According to LDA, CrGa₂S₄ (P-3m1) ((0001) in-plane biaxial strain of -0.75%) has a mean density of states in a window of roughly ±0.2 eV centred on E_F of 0.611 states/eV per atom, a spin polarisation near the Fermi level of 46.98 % and a max. atomic spin moment m_s of 2.799 μB. At the GGA-PBEsol level, Mn₃Pb (P6₃/mmc) shows an E_f of 0.42 eV atom⁻¹. At the GGA-PBEsol level, MoCo2Al3 (P4/mmm) shows a mean density of states in a window of roughly ±0.2 eV centred on E_F of 0.755 states/eV per atom. According to HSE, MnNi5 (Cmmm) has an average volume per atom of 11.6 Å³ per atom.